Simulation summary

* Si3H, Al at the Si position (site 2 of 3) in a sheet, substituted fraction x = 1/24: DFT (PBE) (remark: doubtful: it includes the strain energy of another functional's geometry) substitution energy 1.0 eV
* MoSSe [P-6m2], Cl substituting for Se, 1 in 8: PET-OMat-S+D3(BJ) (machine-learned potential) substitution energy -0.1 eV
* ordered Zr0.25Ti0.75N [Pm-3m], vanadium at the Zr position, substituted fraction x = 1/4: PET-OMat-S (machine-learned potential) substitution energy 1.1 eV
* MgCdSn2O6 [R3], Sb at the Sn position (site 1 of 2), substituted fraction x = 1/8: SevenNet-l3i5+D3(BJ) (machine-learned potential) substitution energy 1.2 eV
* ordered Cd0.5Zn0.5Te [R3m], Sb at the Cd position, substituted fraction x = 1/7: DFT (PBE) (remark: doubtful) substitution energy 2.3 eV
* TiAl [P-6m2], Pb at the Al position, substituted fraction x = 1/18: r2SCAN meta-GGA substitution energy 0.8 eV
* HfZrSe2Te2 [P3m1], I at the Se position (next to 3 Hf), substituted fraction x = 1/8: DFT (PBE) (remark: doubtful: it includes the strain energy of another functional's geometry) substitution energy 0.6 eV
* CaN2 [I4/mmm], B substituting for N, 1 in 16: DFT (PBEsol) substitution energy 0.3 eV
* rock-salt PbS, Te at the S position, substituted fraction x = 1/16: DFT-LDA (remark: doubtful: it includes the strain energy of another functional's geometry) substitution energy 0.9 eV
* La4Se3S [Pm-3m], Cl substituting for S, 1 in 4: r2SCAN meta-GGA substitution energy 1.0 eV
* Mg2ZnO3 [P-3m1], Ga at the Zn position, substituted fraction x = 1/4: PET-OMat-S (machine-learned potential) substitution energy 1.4 eV
* β-Si3N4, C at the N position (site 1 of 2), substituted fraction x = 1/16: SevenNet-0 (machine-learned potential) substitution energy 3.6 eV
* MgHfB4 [Pmmm], Cd at the Mg position, substituted fraction x = 1/4: DFT (PBEsol) substitution energy 2.3 eV
* TiSi [Cmmm], Zr at the Ti position, substituted fraction x = 1/16: r2SCAN meta-GGA substitution energy 0.2 eV
* Ga2AlN3 [P3m1], C substituting for N (next to 3 Al and 1 Ga), 1 in 12: MACE-MPA-0 (machine-learned potential) substitution energy 3.2 eV
* FeSi-type RuSi, As at the Si position, substituted fraction x = 1/16: MACE-MPA-0 (machine-learned potential) substitution energy 1.2 eV
* ordered Ge0.3Si0.7 [Cm], Sb at the Ge position (site 1 of 3), substituted fraction x = 1/9: DFT (PBEsol) substitution energy 0.9 eV
* Sn2Si3Ge5 [Cm], Sb substituting for Sn (site 2 of 2), 1 in 6: AM05 (remark: doubtful: it includes the strain energy of another functional's geometry) substitution energy 0.5 eV
* zinc-blende GaN, P at the N position, substituted fraction x = 1/27: r2SCAN meta-GGA substitution energy 2.4 eV
* WMoS3Te [P3m1], In substituting for W, 1 in 4: rev-vdW-DF2 substitution energy 4.3 eV
* cubic antiperovskite Na3OCl, Se at the Cl position, substituted fraction x = 1/8: PBE+D3 (remark: doubtful: it includes the strain energy of another functional's geometry) substitution energy 2.6 eV
* Zr5Al2C3 [C2/m], B at the C position (site 2 of 2), substituted fraction x = 1/9: DFT (PBE) (remark: doubtful: it includes the strain energy of another functional's geometry) substitution energy 1.2 eV
* InGaZnO4 [R3m], Sn at the Ga position, substituted fraction x = 1/4: DFT (PBE) (remark: doubtful: it includes the strain energy of another functional's geometry) substitution energy 1.8 eV
* TiTaW2Mo4 [R-3m], Hf at the Ti position, substituted fraction x = 1/4: DFT-LDA substitution energy 0.4 eV